Task: estimate the r²SCAN result for the orthorhombic molybdenum hemicarbide(110) surface (slab thickness = 7.4 Å).
Answer: workfunction 3.76 eV
In the lab, Mo2C (phase not stated) shows a work function of 4.74 eV.

Q: What does HSE06 give for the Cu2InSc2(100) surface (space group P4/mbm) (slab thickness = 14.3 Å)?
A: The workfunction is 3.38 eV.

Q: What does r²SCAN give for the (100) surface of Cr8Co (space group I4/mmm) (8.4 Å film) (remark: doubtful)?
A: The workfunction is 3.72 eV.

Task: estimate the LDA result for the NiSn2(100) surface (space group Pnma) (slab thickness = 10.1 Å).
Answer: workfunction 4.54 eV

Task: estimate the r²SCAN result for the CaN6Y3Zr2(100) surface (space group C2/m) (slab thickness = 7.1 Å).
Answer: workfunction 2.18 eV

Task: estimate the r²SCAN+D3(BJ)-ATM result for the Pt5Rh4(110) surface (space group I4/mmm) (slab thickness = 11.6 Å).
Answer: workfunction 5.49 eV

Q: What does HISS give for the AgBiNi3Sn2(010) surface (space group Cm) (slab thickness = 8.3 Å)?
A: The workfunction is 4.53 eV.

Q: What does LDA give for the β-cobalt metal(111) surface (slab thickness = 10.0 Å)?
A: The workfunction is 5.47 eV.
In experiments on Co (fcc, Fm-3m), the work function is 5 eV.

Task: estimate the v2-sregTM result for the (110) surface of MgLaYAl (space group F-43m) (10.6 Å film).
Answer: workfunction 3.50 eV

Q: What does HSE12s give for the Mo2Pt5Rh2(001) surface (space group C2/m) (slab thickness = 15.6 Å)?
A: The workfunction is 4.96 eV.

Task: estimate the HSE06 result for a (001)-oriented film of GaMnSn (~12 Å thick, outermost Sn replaced by In) (remark: doubtful).
Answer: workfunction 4.44 eV

Q: What does HSE06 give for the Sb3Sn(0001) surface (space group R-3m) (slab thickness = 11.0 Å)?
A: The workfunction is 4.61 eV.

Task: estimate the r²SCAN+SOC result for the CuPd3(0001) surface (space group P63/mmc) (slab thickness = 11.1 Å).
Answer: workfunction 5.13 eV

Q: What does HSE06 give for the Al3RhRu2(10-10) surface (space group P-3m1) (slab thickness = 14.6 Å)?
A: The workfunction is 4.44 eV.

Task: estimate the PBEsol result for a (11-20)-oriented film of BaPPd (~8 Å thick, indexed on the ordered crystal's axes, outermost Ba replaced by La).
Answer: workfunction 3.82 eV

Q: What does HSE06 give for a (0001) film of Mg4PdAu2 (about 15 Å thick (on the ordered crystal's own axes))?
A: The workfunction is 3.47 eV.

Task: estimate the HSE06 result for the (10-10) surface of Co5Al (space group P-62m) (11.2 Å film) (remark: doubtful: the cells may be in different spin or electronic states, so their differences needn't come from the stated change).
Answer: workfunction 4.45 eV

Q: What does PBEsol give for the (110) surface of CaP3 (calcium triphosphide) (space group C2/m) (slab thickness = 10.6 Å)?
A: The workfunction is 3.96 eV.

Task: estimate the HSE06 result for the Al3AuGe2Y3(10-10) surface (space group P-62m) (slab thickness = 12.1 Å).
Answer: workfunction 2.84 eV

Q: What does HSE06 give for the (11-20) surface of GdPtP (space group P-6m2) (4.1 Å film) (remark: doubtful)?
A: The workfunction is 3.73 eV.

Q: What does r²SCAN+SOC give for the CuNb2(100) surface (space group P4/nmm) (slab thickness = 8.1 Å)?
A: The workfunction is 3.58 eV.

Q: What does HSE06 give for the NbSn2(100) surface (space group I4/mmm) (slab thickness = 9.1 Å)?
A: The workfunction is 4.39 eV.

Task: estimate the r²SCAN+SOC result for the (11-20) surface of TaMo2CN2 (space group P-6m2) (4.3 Å film).
Answer: workfunction 4.18 eV

Q: What does r²SCAN give for the Cu4GaPd7(10-10) surface (space group P-3m1) (slab thickness = 7.3 Å)?
A: The workfunction is 4.94 eV.